Calculated properties

Compound; Space group; System; Method; Frequency below which phonons contribute 50% of κL [cm^-1]; Frequency below which phonons contribute 90% of κL [cm^-1]
Ce₂BaO₄; #62; temp. 300 K; r²SCAN+U; 51; 127
W₂NiLi₂O₈; #2; temp. 300 K; r²SCAN+U; 67; 264
YBaSi₄N₇; #186; temp. 300 K; DFT (r2SCAN); 73; 212
simmonsite AlLiNa₂F₆; -; temp. 300 K; DFT (r2SCAN); 67; 303
cervantite (antimony(III,V) oxide); -; temp. 300 K; DFT (r2SCAN); 55; 185
UBaTe₄; #12; temp. 300 K; r²SCAN+rVV10; 34; 89
Sr₃Si₂P₄; #15; temp. 600 K; r²SCAN+rVV10; 46; 118
SrMgCrP₂O₈; #2; temp. 600 K; r²SCAN+U; 61; 363
InLaS₃; #62; temp. 300 K; DFT (r2SCAN); 50; 138
AuCdCsS₂; #67; temp. 300 K; r²SCAN+rVV10; 30; 92
Ba₃P₄; #43; temp. 300 K; r²SCAN+rVV10; 31; 76
Sn₂Ba₃S₇; #14; temp. 300 K; r²SCAN+rVV10; 23; 82
CrMgF₄; #15; temp. 600 K; r²SCAN+U; 74; 334
AlBiBaO₄; #11; temp. 300 K; DFT (r2SCAN); 34; 385
OsPr₂NaO₆; #14; temp. 600 K; DFT (r2SCAN); 49; 128
CaBa₂Se₃; #164; temp. 300 K; r²SCAN+rVV10; 54; 106